DFT (r2SCAN) predicts that GeIn₇O₈Rh (F4̄3m, no. 216) has a strongest Raman line of 239 cm-1, a strongest Raman line percent of area of 47, a strongest Raman line efficiency of 3000 ×10⁻⁹ per cm per sr, a total Raman efficiency of 6300 ×10⁻⁹ per cm per sr and a mean electronic permittivity of 6.72. DFT (r2SCAN) gives Cu3SbS3 (P212121) a strongest Raman line of 325 cm-1, a strongest Raman line percent of area of 41, a strongest Raman line efficiency of 11000 ×10⁻⁹ per cm per sr, a total Raman efficiency of 28000 ×10⁻⁹ per cm per sr and a mean electronic permittivity of 9.29. DFT (r2SCAN) predicts that alpha-Ga2O3 (R-3c) has a strongest Raman line of 286 cm-1, a strongest Raman line percent of area of 27, a strongest Raman line efficiency of 11 ×10⁻⁹ per cm per sr, a total Raman efficiency of 40 ×10⁻⁹ per cm per sr and a mean electronic permittivity of 4.01. In experiments on Ga2O3 (R-3c), the electronic permittivity is 3.69 (α, corundum). DFT (r2SCAN) predicts that Bi₅La₃O₁₂ (I4̄3m, no. 217) has a strongest Raman line of 117 cm-1, a strongest Raman line percent of area of 17, a strongest Raman line efficiency of 370 ×10⁻⁹ per cm per sr, a total Raman efficiency of 2100 ×10⁻⁹ per cm per sr and a mean electronic permittivity of 4.70. r2SCAN+rVV10 and r2SCAN predicts that Bi₂O₂Sr₂Te₃ (C2/m, no. 12) has a strongest Raman line of 61 cm-1, a strongest Raman line percent of area of 36, a strongest Raman line efficiency of 31000 ×10⁻⁹ per cm per sr, a total Raman efficiency of 86000 ×10⁻⁹ per cm per sr and a mean electronic permittivity of 11.45. DFT (r2SCAN) gives NaLi3(NH2)4 (I-4) a strongest Raman line of 3404 cm-1, a strongest Raman line percent of area of 32, a strongest Raman line efficiency of 160 ×10⁻⁹ per cm per sr, a total Raman efficiency of 490 ×10⁻⁹ per cm per sr and a mean electronic permittivity of 2.48. DFT (r2SCAN) predicts that marcasite-type FeP₂ (Pnnm, no. 58) has a strongest Raman line of 444 cm-1, a strongest Raman line percent of area of 73, a strongest Raman line efficiency of 3400 ×10⁻⁹ per cm per sr, a total Raman efficiency of 4600 ×10⁻⁹ per cm per sr and a mean electronic permittivity of 18.36. DFT (r2SCAN) predicts that diamond cubic Si (Fd-3m) has a strongest Raman line of 519 cm-1, a strongest Raman line percent of area of 100, a strongest Raman line efficiency of 5000 ×10⁻⁹ per cm per sr, a total Raman efficiency of 5000 ×10⁻⁹ per cm per sr and a mean electronic permittivity of 11.71. In experiments on it, the electronic permittivity is 11.7 (from n squared). DFT (r2SCAN) gives CuAlTeS (Cc) a strongest Raman line of 233 cm-1, a strongest Raman line percent of area of 54, a strongest Raman line efficiency of 2600 ×10⁻⁹ per cm per sr, a total Raman efficiency of 4800 ×10⁻⁹ per cm per sr and a mean electronic permittivity of 7.49. DFT (r2SCAN) gives BaO₅Se₂ (P2₁/c, no. 14) a strongest Raman line of 864 cm-1, a strongest Raman line percent of area of 20, a strongest Raman line efficiency of 240 ×10⁻⁹ per cm per sr, a total Raman efficiency of 1200 ×10⁻⁹ per cm per sr and a mean electronic permittivity of 3.33. r2SCAN+rVV10 and r2SCAN gives anti-Ruddlesden-Popper Sr4P2O (I4/mmm) a strongest Raman line of 86 cm-1, a strongest Raman line percent of area of 43, a strongest Raman line efficiency of 190 ×10⁻⁹ per cm per sr, a total Raman efficiency of 450 ×10⁻⁹ per cm per sr and a mean electronic permittivity of 6.33. DFT (r2SCAN) predicts that AsFSrZn (P4/nmm, no. 129) has a strongest Raman line of 228 cm-1, a strongest Raman line percent of area of 32, a strongest Raman line efficiency of 360 ×10⁻⁹ per cm per sr, a total Raman efficiency of 1100 ×10⁻⁹ per cm per sr and a mean electronic permittivity of 6.84.